DFT results

| formula | space group | case | theory | remark | isotropic hyperfine constant a_iso of vanadium-51 [MHz] | dipolar ⁵¹V hyperfine coupling T (A∥ = a_iso + 2T) [MHz] |
|---|---|---|---|---|---|---|
| 4H-carborundum | - | complex formed by a vanadium-for-Si substitution and an As-for-Si substitution, 4H polytype, charge 0, spin 1, on the hexagonal site of Si and the quasi-cubic site of Si, about Cs symmetry, nucleus: V with 4 C at 2.01 to 2.07 Å, part of the defect and with the most spin | HSE | transition-metal guests' couplings missed their lab check; the orbital term is left out, and may be large | -71.9 | 14.9 |
| anatase TiO2 | I41/amd | vanadium (V, which isn't a vacancy) on Ti's site, charge -1, spin 1, about C2v symmetry, nucleus: V with 6 O at 1.93 to 2.07 Å, part of the defect and with the most spin | HSE | transition-metal guests' couplings missed their lab check; the orbital term is left out, and may be large | -134 | 53.5 |